Simulation summary

## C₂CsCu (space group P4/mmm, #123)
r2SCAN+D3(BJ) results
me*: 0.44 mₑ

## CSe₂ (space group R3̄m, #166)
rVV10 results
me*: 1.28 mₑ

## Cd₆STe₅ (space group P3m1, #156)
DFT-PBEsol results
me*: 0.06 mₑ

## AgAlS₂ (space group Pna2₁, #33)
DFT-PBEsol results
me*: 0.21 mₑ

## N (space group C2/m, #12)
r2SCAN+D3(BJ) results
me*: 1.91 mₑ

## Ca₂F₂Se (space group P3̄m1, #164), on the lattice of Ca2SF2
TASK results
me*: 0.78 mₑ

## C₆H₁₀N₂O₄ (space group Ibam, #72)
r2SCAN+D3(BJ) results
me*: 4.93 mₑ

## Hg2Zn5S7 (space group I-4m2)
DFT-r2SCAN results
me*: 0.18 mₑ

## Pb3S2Te (space group C2/m), C2/m order
DFT-PBEsol results
remark: doubtful: the gap is so narrow that the bands may be inverted
me*: 0.13 mₑ

## Cl₄H₂Si₂ (space group P2₁/c, #14)
rVV10 results
remark: doubtful
me*: 1.77 mₑ

## C₂Cl₂FNS (space group P2₁2₁2₁, #19), +3.6% biaxial strain in the (001) plane
rVV10 results
me*: 2.78 mₑ

## Mg3MoN4 (space group Pmn21), +1.5% biaxial strain in the (010) plane
DFT-PBEsol results
me*: 2.31 mₑ

## BrH₂La (space group R3̄m, #166)
PBEsol+D3(BJ) results
me*: 2.49 mₑ

## LiLuNiPb (space group F4̄3m, #216), +1.5% biaxial strain in the (001) plane, other dimensions held
DFT-HSE06 results
remark: doubtful
me*: 0.48 mₑ

## ordered Mg₀.₅Zn₁.₅PbTe₃ (space group P3m1, #156), on the lattice of MgHg2Zn3Te6
DFT-HSE06 results
me*: 0.22 mₑ

## Mo₂Se₄Te₂W (space group P3m1, #156), +2.4% uniaxial strain along [11-20]
HSE06+D3 results
me*: 0.56 mₑ